An O atom (neighbours Zn at 2.06 Å (which has 4 O), In at 2.09 Å (5 O), In at 2.12 Å (3 O), In at 2.17 Å (5 O); 2.53 Å from the defect) at an O vacancy holding one H (charge -1; as H on metal; the missing O was bonded to 1 In, 1 Ga and 1 Zn; nearest metals Ga at 1.8 Å, Zn at 1.9 Å, In at 2.6 Å, Ga at 2.8 Å and Ga at 3.4 Å) in amorphous InGaZnO₄ with a low mass density of 5.53 g cm⁻³ was studied in DFT-r2SCAN (remark: not checked against measurements; a learned potential made the glass; metals trap two of the electrons, and in HSE06 such forms are almost never as stable as charge +1; without the cell's charged background, about 0.2 eV higher per unit of positive charge; with the core hole its sign may differ), where its O 1s binding energy shift without final-state effects, relative to the O average in the defect-free film equals 0.62 eV and its defect-induced initial-state shift in the O 1s binding energy of the same atom equals 0.58 eV.